{"formula": "Zr3Y (0001)", "sg": "P6_3/mmc", "case": "film thickness 7.8 Å", "xc": "vdW-DF2", "density of electronic states g(E) within roughly 0.2 eV on either side of the Fermi level [states/eV per atom]": 1.737}
{"formula": "Mo2Hg2O7", "sg": "P2/c", "case": "Zn_{Hg} center, site fraction 1/8", "xc": "r²SCAN+SOC", "remark": "doubtful: it includes the strain energy of another functional's geometry", "energy of substitution [eV]": -0.8}
{"formula": "Cr2B", "sg": "I4/mcm", "xc": "DFT-LDA", "density of electronic states g(E) within roughly 0.4 eV on either side of the Fermi level [states/eV per atom]": 0.839}
{"formula": "Sr3Sn2O7", "sg": "Cmcm", "case": "Ca substituting for Sr (8-fold site), 1 in 6", "xc": "DFT (r2SCAN)", "a [Å]": 20.34, "unit-cell edge length b [Å]": 5.791, "lattice parameter c [Å]": 5.712, "avg. dopant–NN distance (8 neighbors) [Å]": 2.653, "lattice volume change on a per-atom basis [%]": -1.272}
{"formula": "α-PbO2-type GeO2", "sg": "Pbcn", "case": "Co_{Ge} center, site fraction 1/8", "xc": "LAK", "remark": "doubtful: it includes the strain energy of another functional's geometry", "energy of substitution [eV]": 2.8}
{"formula": "9R-BaRuO3", "sg": "R-3m", "case": "Na substituting for Ba (site 2 of 2), 1 in 6", "xc": "HISS", "remark": "doubtful: the cells may differ in a second way, such as a distortion that only some of them made, so their differences needn't come from the stated change", "density of electronic states g(E) within roughly 0.4 eV on either side of the Fermi level [states/eV per atom]": 0.251}
{"formula": "Ni5Ir (010)", "sg": "Amm2", "case": "film thickness 5.1 Å", "xc": "hybrid DFT (HSE06)", "density of electronic states g(E) within roughly 0.2 eV on either side of the Fermi level [states/eV per atom]": 0.246, "spin polarization near E_F [%]": 11.24, "largest atomic spin magnetic moment [μB]": 1.244}
{"formula": "Co6BSn2", "sg": "Fm-3m", "xc": "DFT (PBEsol)", "magnetization M [μB/atom]": 0.1}
{"formula": "BiGa3Pt4Sr2", "sg": "C222", "case": "Zn_{Ga} center (4-fold site), site fraction 1/9", "xc": "BLYP", "density of electronic states g(E) within roughly 0.4 eV on either side of the Fermi level [states/eV per atom]": 0.447}
{"formula": "MgAs2", "sg": "I4_122", "case": "Be_{Mg} center, site fraction 1/16", "xc": "DFT (PBEsol)", "energy of substitution [eV]": 1.1}
{"formula": "clinopyroxene MgGeO3", "sg": "C2/c", "case": "Au_{Mg} center (site 2 of 2), doped with 25% gold", "xc": "DFT (PBEsol)", "total spin moment per cell [μB]": 1, "largest atomic spin magnetic moment [μB]": 0.450}
{"formula": "Pd4Ca3Sr", "sg": "P4/mmm", "xc": "hybrid DFT (HSE06)", "remark": "doubtful: it includes the strain energy of another functional's geometry", "E_form [eV/atom]": -0.7}